DFT results

second transition state in the aqueous cleavage of the Si-O bond of Si(OH)2F-OSi(OH)3 (a cluster model of SiO2) by water (helped by F⁻), 3 further explicit waters, etchant at 1 mol/L, associative path; at this point: H transfer
functional: B3LYP-D4/C-PCM
Si-O distance (bond to the leaving group): 1.652 Å
magnitude of the imaginary frequency: 583 cm-1

gas-phase dissociative electron attachment e⁻ + Al(NMe2) → Al + NMe2⁻
functional: B2GP-PLYP-D3(BJ)//ωB97X-D3(BJ)
remark: not checked against measurements
thermochemical threshold energy at 0 K: 3.31 eV

HfO2(-111) (monoclinic, hydroxylated, 2.3 terminal OH nm⁻² + 2.3 bridging OH nm⁻²), O atom (bonded to H and C, and to Hf of the surface; donating an H bond to O) of intact adsorbed BuOH, coverage 0.76 per nm²
functional: r2SCAN ΔSCF on r2SCAN+rVV10 geometries
remark: its lab check passed, but had no case like this
core-level O 1s binding energy (from the vacuum level of the adsorbate-free surface, calibrated to one measured line): 537.94 eV
core-level O 1s binding-energy shift (relative to the substrate's own line): 2.73 eV
initial-state part of the O 1s shift (relative to the substrate's own line): 1.34 eV
final-state (screening) part of the O 1s shift (relative to the substrate's own line): 1.39 eV

amorphous InGaZnO_x (In/Ga/Zn molar ratio 10/1/1), O atom (bonded to 3 In; 3.31 Å from the defect) at an O vacancy (charge +2; the missing O was bonded to 4 In; nearest metals In at 2.2 Å, In at 2.5 Å, In at 2.6 Å, In at 2.6 Å and In at 3.7 Å)
functional: HSE06 on r2SCAN geometries
remark: such values missed their lab check; a learned potential made the glass
quadrupole coupling C_Q of ¹⁷O: 5.77 MHz

TiI4(ads) → TiI3(ads) + I(ads) on Al-terminated γ-TiAl(110)
functional: harmonic transition-state theory on optB88-vdW//rev-vdW-DF2
remark: the same calculation in rev-vdW-DF2 missed its lab check on barriers; DFT didn't follow the whole path
log10 of the backward rate constant in s⁻¹ (300 °C, per site at unit coverages): -1.0
log10 of the reaction probability per collision from the gas (300 °C): 0.0

Si46N32C26H28 model of a-SiCN:H at 21 at% H, one Ne atom, at one cell's bottleneck, in a ring of 9 Si, 4 C and 5 N atoms, centred 1.45 Å from the nearest atom of the undisturbed glass, closest contact Ne to H 1.82 Å
functional: transition-state theory on r2SCAN+rVV10
remark: not checked against measurements; the glass is a bond-switching model; uncertain by an order of magnitude or more; a real film may be far more permeable
log10 of the permeability in mol/(m s Pa) (that cell's, dilute gas, 25 °C): -31.1
log10 of the permeability in mol/(m s Pa) (that cell's, dilute gas, 200 °C): -24.8
log10 of the permeability in mol/(m s Pa) (that cell's, dilute gas, 400 °C): -21.5

Hf0.5Zr0.5O2:Al,Si (P21/c monoclinic), Al on 6.25% and Si on 3.12% of cation sites, compensating vacancies on 1.56% of O sites, stress-free, one quasi-random Zr15Hf14Al2SiO63 cell
functional: r2SCAN
remark: not checked against measurements; the polar phase is strongly distorted
energy relative to the polar Pca21 phase: -43.4 meV per formula unit

one N atom replacing one O atom in a-InGaZnO4 at a reduced density of 5.24 g/cm³, charge +1, as N bonded to an O, with O bonded to Zn at 1.94 Å, In at 2.15 Å, and N bonded to Zn at 2.04 Å, In at 2.22 Å, In at 2.27 Å
functional: r2SCAN
remark: a learned potential made the glass
O-N bond length: 1.509 Å
highest harmonic wavenumber of the defect's atoms, with the host held: 772 cm-1
Bader charge of that O: -0.88 e
Bader charge of that N: -0.83 e